| compound | symmetry | system | theory | remark | result |
|---|---|---|---|---|---|
| aqueous ScF₂(H₂O)-OSc(OH)₂(H₂O) + H₂O₂ reaction (Sc–O cleaved, etchant O–O bond preserved, Sc₂O₃ cluster model) | - | 1 M etchant, 3 more waters treated explicitly, bond from the metal to the incoming group forms first | PBE0-D3(BJ)/SMD//B3LYP-D4 | this method missed its lab check; the change with temperature is unreliable; the metal has fewer neighbors than in many solids, so may react far more easily than its film; the metal may hold too few waters; ωB97M-V's barriers on metals are below measured ones; forms with a further bridge, which can be much lower, were left out | common logarithm of the transition-state theory (TST) rate per bond per second in 1 molar etchant at 80 °C 7.2 |
| surface dissociation step H₂(ad) → 2 H(ad) on iridium(211) with a pre-existing hydrogen coverage of 9.1 atoms per nm² | - | periodic surface cell of 1.09 square nanometres | optB88-vdW//rev-vdW-DF2 | the same calculation in rev-vdW-DF2 missed its lab check on clean surfaces' barriers; a stray imaginary mode, so a lower structure may lie near; the saddle is mainly another motion than the bond's breaking | intrinsic activation energy of the surface step, from the adsorbed reactant 0.14 eV; reverse Ea relative to isolated adsorbed products 0.80 eV; transition-state level on the energy profile, with the gas-phase reactant as zero 0.05 eV |
| CH2OH adsorbed on Ru(10-15) precovered with 2.2 tmm per nm² | - | 1.35 nm² cell, tmm: trimethylenemethane | optB88-vdW//rev-vdW-DF2 | the same calculation in rev-vdW-DF2 missed its lab check on clean surfaces; the layer rearranges into a lower form than its reference; the search may have missed a lower arrangement of the layer | energy of formation from CH₄(g), H₂O(g) and H₂(g) 0.77 eV; shift in adsorption energy vs. the clean surface (positive if weaker) 0.43 eV |
| fluorinated m-HfO₂(1̄11), F areal density 18.3 × 10¹⁴ cm⁻² | - | ligand transfer F* + TiCl4 → Cl* + TiFCl3, which hands Cl to a top Hf atom (originally bonded to 5 F and 3 O; already with 2 Cl in place of as many F; already 2.8 Å from its original site), in-plane supercell area: 1.31 nm2 | transition-state theory on HSE06-D3(BJ)//r2SCAN+rVV10 | r2SCAN+rVV10 missed its lab check on barriers; a higher saddle may lie on the way; a ligand has nearly transferred in the adsorbed state; a lower path may exist; the barrier may be largely the molecule's release from another site; the starting surface has a lower form; the surface is metastable, as it has a lower form | lg(k/s⁻¹) at 150 °C, reactant already adsorbed -6.1; lg(k/s⁻¹) at 250 °C, reactant already adsorbed -2.6; lg(k/s⁻¹) at 350 °C, reactant already adsorbed -0.2 |
| reaction SiH3CH3* → CH3* + SiH3* on Ru/Si-terminated CsCl-type RuSi(110) precovered with 6.2 CO per nm² | - | periodic surface cell of 0.97 square nanometres | harmonic transition-state theory on rev-vdW-DF2 | this method missed its lab check on clean surfaces' barriers; it may split as it lands; the surface itself rearranges | log10 of the rate constant of the forward reaction in s⁻¹ at 200 °C -3.8; log10 of the rate constant of the forward reaction in s⁻¹ at 300 °C -1.0; log10 of the rate constant of the forward reaction in s⁻¹ at 400 °C 1.0 |
| amorphous In-Zn oxide (In:Zn = 1:2) | - | O atom (bonded to 1 In and 3 Zn; 3.06 Å from the defect) at an O vacancy holding one H (charge +1; as H on metal; the missing O was bonded to 3 In and 2 Zn; nearest metals Zn at 1.9 Å, In at 2.1 Å, In at 2.5 Å, In at 2.7 Å and Zn at 2.7 Å) | r2SCAN | such values missed their lab check; a learned potential made the glass | ¹⁷O quadrupole coupling C_Q (eQV_zz/h) 2.46 MHz; EFG tensor asymmetry 0.62 |
| 4H-silicon carbide | - | Pd-for-Si substitution (Pd_Si), 4H polytype, charge +1, spin 1/2, on the hexagonal site of Si, about C3v symmetry, nucleus: Pd with 4 C at 2.02 to 2.09 Å, part of the defect, 2.09 Å from the atom with the most spin | DD-PBE0 on HSE06 geometries | transition-metal guests' couplings missed their lab check; the orbital term is left out, and may be large | anisotropic hyperfine parameter b for ¹⁰⁵Pd (A∥ = a + 2b) -32.1 MHz |
| CH₄ on the CH₃-modified NiSi₂(111) slab (silicon termination, initial CH₃ surface density 5.2 per nm²) | - | periodic surface cell of 1.15 square nanometres | RPBE//rev-vdW-DF2 | the same calculation in rev-vdW-DF2 missed its lab check on clean surfaces | adsorbate binding energy (negative = attractive) 0.04 eV; shift in adsorption energy vs. the clean surface (positive if weaker) -0.01 eV |
| Si–O bond cleavage by H₃PO₄ in the low-k organosilicate cluster model Si(CH₃)F₂-OSiH₃ in aqueous solution | - | 3 additional explicit water molecules, 1 M etchant, associative mechanism | ωB97M-V/C-PCM//B3LYP-D4 | this method missed its lab check | effective activation Gibbs energy at 25 °C (maximum rise above the lowest preceding minimum, reactants included) 71.2 kJ mol⁻¹; common logarithm of the transition-state theory (TST) rate per bond per second in 1 molar etchant at 25 °C 0.3 |
| gas-phase dissociative ionization e⁻ + ScCl2(NEt2) → ScCl(NEt2)⁺ + Cl + 2 e⁻ | - | - | B2GP-PLYP-D3(BJ)//ωB97X-D3(BJ) | not checked against measurements | thermodynamic energy threshold E_thr at 0 K 11.05 eV |
| rutile titanium dioxide | No. 136 | Mo-for-Ti substitution (Mo_Ti), charge 0, spin 1, about C2h symmetry, nucleus: O with 2 Ti at 1.96 to 1.97 Å and 1 Mo at 1.99 Å, 1.99 Å from the atom with the most spin, mean of 2 alike | PBEsol on HSE06 geometries | - | isotropic ¹⁷O hyperfine constant A_iso 2.68 MHz; electron–nuclear dipolar coupling constant T for ¹⁷O (A∥ = A_iso + 2T) -1.46 MHz; ¹⁷O NQCC 1.18 MHz; Voronoi spin population of the atom 0.027 electrons |
| W_Ga near the a-HfO₂/a-InGa₃Zn₂O₈ interface | - | d = 0.9 Å from interface 2 into a-InGa₃Zn₂O₈, local coordination 4 × O | HISS | one site in one model; one charge is only metastable; the glass itself may hold the carrier; includes a wider rearrangement of the stack | (+2/+1) charge transition level above the VBM of amorphous InGa₃Zn₂O₈ 4.42 eV; (+2/0) charge transition level above the VBM of amorphous InGa₃Zn₂O₈ 4.10 eV |
| free-standing ZrO₂ slab (parent phase: monoclinic P21/c, orientation: (001), cation layers: 6) | - | 2×1 lateral cell (54 Å²), no adsorbates, 1 substitutional La at Zr sites and 1 H_i, dopants in the film centre | one-shot HSE06 on r2SCAN+rVV10 orbitals and geometries | not checked against measurements; the k-mesh can miss a band edge | surface ionization potential on the side where the vacuum level lies higher 8.88 eV; ionization energy of the surface with the lower vacuum level 8.71 eV; electron affinity (E_vac − EC), higher-E_vac face 3.48 eV; χ (surface with lower E_vac) 3.32 eV; calculated band gap (counting any surface states) 5.40 eV |
| free-standing wurtzite (P6_3mc) GaN(0001) slab with 6 cation layers | - | 2×2 surface unit cell (35 Å²) with 4 each of OH⁻ and H⁺ adsorbed on the positive and negative sides, respectively | r2SCAN+rVV10 | not checked against measurements; the relaxation didn't fully converge | effective co-ordination number of cation layer 1, counting inwards from the face with positive bound polarisation charge 5.2; effective co-ordination number of cation layer 2, counting inwards from the face with positive bound polarisation charge 3.9; effective co-ordination number of cation layer 3, counting inwards from the face with positive bound polarisation charge 4.0; effective co-ordination number of cation layer 4, counting inwards from the face with positive bound polarisation charge 4.0; effective co-ordination number of cation layer 5, counting inwards from the face with positive bound polarisation charge 4.0; effective co-ordination number of cation layer 6, counting inwards from the face with positive bound polarisation charge 4.0 |
| vanadium on Mo's site beside O on Te's site in free-standing monolayer 2H-MoTe2 | - | - | HSE06 | such sites, shapes and spins missed their lab check | Bader net charge on vanadium in charge state 0 1.28 e; shortest O–V bond length, charge state 0 1.89 angstrom; Bader net charge on oxygen in charge state 0 -1.16 e; shortest V–O bond length, charge state -1 1.98 angstrom; Bader net charge on vanadium in charge state -1 1.25 e; shortest O–V bond length, charge state -1 1.98 angstrom |
| gaseous In(O2CH)2 | - | name: bis(formato)indium | binary-encounter-Bethe (BEB) theory on G0W0 levels//ωB97X-D3(BJ) | not checked against measurements | electron-impact ionisation rate coefficient for Maxwellian electrons at kT = 2 eV 2.6e-16 m³/s; electron-impact ionisation rate coefficient for Maxwellian electrons at kT = 3 eV 2.1e-15 m³/s; electron-impact ionisation rate coefficient for Maxwellian electrons at kT = 5 eV 1.5e-14 m³/s; electron-impact ionisation rate coefficient for Maxwellian electrons at kT = 10 eV 8.2e-14 m³/s |
| hexagonal La2O3 | P-3m1 | Hf on La's site next to Zr on La's site, charge +1, spin 1/2, about Cs symmetry, nucleus: La with 7 O at 2.39 to 2.65 Å, 4.0 Å from the atom with the most spin, mean of 2 alike | PBEsol on HSE06 geometries | this charge is never the stable one | Voronoi spin population of the atom 0.008 electrons |
| aqueous AlF₂(H₂O)-OAl(OH)₂(H₂O) + F⁻ reaction (Al–O cleavage, Al₂O₃ cluster model) | - | 1 M etchant, 3 more waters treated explicitly, bond from the metal to the incoming group forms first | r2SCAN-D4/SMD//B3LYP-D4 | this method missed its lab check; the change with temperature is unreliable; the metal has fewer neighbors than in many solids, so may react far more easily than its film; the metal may hold too few waters; ωB97M-V's barriers on metals are below measured ones; forms with a further bridge, which can be much lower, were left out | common logarithm of the transition-state theory (TST) rate per bond per second in 1 molar etchant at 80 °C 7.3 |
| the reaction Al(C2H5)3* → Al(C2H5)2* + C2H5* on Al/Sc-terminated Al3Sc(111) precovered with 2.5 (Cp) per nm² | - | 2.03 nm² cell | rev-vdW-DF2 | this method missed its lab check on clean surfaces' barriers; the surface itself rearranges | intrinsic activation energy of the surface step, from the adsorbed reactant 0.28 eV |
| Na-doped ZnTe (F-43m, 2.8×10²⁰ cm⁻³, 1.56% of Zn sites substituted) | - | neutral dopants in a periodic supercell, undoped r2SCAN+rVV10 lattice parameters | r2SCAN | the same calculation in HSE06 missed its lab check | rigid-band optical mass change on switching on spin-orbit coupling (undoped host at the same hole concentration) 6 % |
| Si₂H₆/C54-TiSi₂(111) (Si termination, C₆H₆ precoverage 1.7 nm⁻²) | - | periodic surface cell of 1.82 square nanometres | rev-vdW-DF2 | this method missed its lab check on clean surfaces; an adsorbed state may be short-lived; it may split as it lands | adsorbate binding energy (negative = attractive) -0.71 eV |
| surface reaction Si₃H₈_ads → SiH₃SiH₂_ads + SiH₃_ads at the Si/Ti-terminated (0001) surface of Ti₅Si₃ | - | - | harmonic transition-state theory on rev-vdW-DF2 | this method missed its lab check on barriers; the program warned about an electronic state; it probably has a faster way to split; no saddle, as the path falls straight to the products | log10 of the rate constant of the forward reaction in s⁻¹ at 200 °C 12.5; log10 of the rate constant of the forward reaction in s⁻¹ at 300 °C 12.3; log10 of the rate constant of the forward reaction in s⁻¹ at 400 °C 12.2; log10 of the reverse rate constant in s⁻¹ at 300 °C, per site at unit coverages -4.7; log10 of the reactive sticking coefficient at 300 °C 0.0 |
| interstitial O near the interface of orthorhombic Hf0.5Zr0.5O2(100) on amorphous SiO2 | - | 0.5 Å into the amorphous SiO2 from interface 2, bonded to 1 O + 1 Zr at charge 0, bonded to 1 Hf + 1 Si + 1 Zr at charge -2, Fermi level at the VBM of orthorhombic Hf0.5Zr0.5O2, against O2 molecules | HISS | one site in one model; the defect moves or rebonds away from this site; not checked against measurements | defect formation energy in charge state -1 4.27 eV |
| H-decorated C_Si near the (001) Si–Si₃N₄ interface | - | at a depth of 3.8 Å in the Si from interface 1 | HSE06 | one site in one model; one charge is only metastable; this method missed its lab check | E(+1/0) − EV, with EV of Si 1.24 eV; E(+1/-1) − EV, with EV of Si 1.23 eV; E(0/-1) − EV, with EV of Si 1.21 eV |
| MgF₂ (110) surface | - | reaction Mg* + 2 F* + 2 H(Me2amd)(g) → Mg vacancy + Mg(Me2amd)2(g) + 2 HF(g) (Me2amd = N,N'-dimethylacetamidinate) at a top Mg atom (originally bonded to 5 F), in-plane supercell area: 1.58 nm2 | HSE06-D3(BJ)//r2SCAN+rVV10 | r2SCAN+rVV10 missed its lab check on which materials etch | overall reaction energy per atom removed 6.03 eV |
| (V_N + 2H) defect near the interface of Al₂SiO₅ with the GaN(0001) substrate | - | in the GaN, 1.5 Å away from interface 1 with Al₂SiO₅, gallium face (0001) | HISS | one site in one model; its depth differs with its charge; the same calculation in HSE06 missed its lab check | E(+1/-1) − EV, with EV of GaN 3.60 eV |
| Pd substituting for one Si atom at a depth of 0.4 Å in Si-terminated TaSi₂(101̄2) | - | - | rev-vdW-DF2 | this method missed its lab check on pure metals | substitution energy E_sub (Pd on the Si site, elemental solid reference states) 0.58 eV; segregation energy E_seg with respect to the same type of site at a depth of 4.2 Å (negative if this site is favoured) -0.61 eV |
| AlN (wurtzite), Ca content 16.7% and Hf content 16.7% of cation sites | - | (0001)-oriented film at -2% biaxial strain, single Al₃₂Ca₈Hf₈N₄₈ special quasirandom structure, lowest unconstrained polarization-switching path found for 48 formula units | r2SCAN+rVV10 | - | volume per cation at the transition state 23.87 Å3; c/a ratio in the transition-state geometry 1.633; calculated band gap (at the transition state) 2.28 eV |
| monoclinic gallium oxide | - | S–S complex (S_O–S_O), charge +1, spin 1/2, on the O site with 3 Ga at a mean 1.91 Å and the O site with 3 Ga at a mean 1.91 Å, about Ci symmetry, nucleus: Ga with 4 O at 1.83 to 1.86 Å, 4.77 Å from the atom with the most spin, mean of 2 alike | HSE06 | this charge is never the stable one; the sign means little, as η is near 1 | ⁶⁹Ga quadrupole coupling constant -14.5 MHz; asymmetry parameter of the electric-field-gradient (EFG) tensor 0.98 |
| a-ZrO₂/a-Al₂O₃ stack | - | Zr atom (bonded to 6 O at 2.04 to 2.31 Å; 3.6 Å from the defect's centre; 3.6 Å into the amorphous ZrO2 from the interface) at an O vacancy (charge +2; 4.2 Å into the amorphous ZrO2 from the interface) in a stack | HSE06 | one small model of the interface; includes a wider rearrangement of the stack; atoms move off their sites | ground-state IAO charge of Zr 1.61 e |
| indium gallium oxide (amorphous, 3 In per 1 Ga) | - | O atom (neighbours In at 2.05 Å (which has 5 O), In at 2.08 Å (5 O), In at 2.12 Å (6 O)), pristine, quenched model 5 | LAK ΔSCF on r2SCAN geometries | not checked against measurements; a learned potential made the glass | O 1s core-level shift (CLS) from the mean O binding energy in the pristine film -0.24 eV |
| gallium zinc oxide (amorphous, 1 Ga per 5 Zn) | - | Zn atom (with a share of the trapped electrons; neighbours O at 2.01, 2.04 and 2.05 Å; nearest metal Ga at 2.46 Å; 1.75 Å from the defect) at an O vacancy holding one H (charge -1; as H on metal; the missing O was bonded to 1 Ga and 3 Zn; nearest metals Ga at 1.6 Å, Zn at 1.7 Å, Zn at 2.1 Å, Zn at 2.2 Å and Zn at 3.0 Å) | LAK ΔSCF on r2SCAN geometries | not checked against measurements; a learned potential made the glass; it may ionize in a larger cell; metals trap two of the electrons, and in HSE06 such forms are almost never as stable as charge +1; without the cell's charged background, about 0.2 eV higher per unit of positive charge | Zn 2p core-level shift (CLS) from the mean Zn binding energy in the pristine film -0.42 eV |